First-principles data

crystal & space group & system & theory & remark & average electron effective mass [m₀] \\
\hline
Al5P2As3 & C2 & - & GGA-PBEsol & doubtful & 0.31 \\
K2Ag2ZrS4 & C222 & - & GGA-PBEsol & - & 0.39 \\
NaLi2Lu3Rh3Sb3 & Imm2 & - & SCAN & - & 0.22 \\
tetragonal Zr$_{2}$Pt$_{2}$GaBi & I-42d & - & DFT-LDA & - & 0.82 \\
monoclinic ordered Hf$_{0.8}$Zr$_{0.2}$Se$_{2}$ & C2/m & - & DFT-LDA & doubtful: the gap is so narrow that the bands may be inverted & 0.42 \\
monoclinic SbSeCl & P2$_{1}$/m & atomically thin sheet, 2-layer & EV93 & - & 0.30 \\
monoclinic AsNO & Cc & - & vdW-DF2 & - & 0.53 \\
Mo4Se2STe5 & Cm & - & GLLB-SC & - & 0.85 \\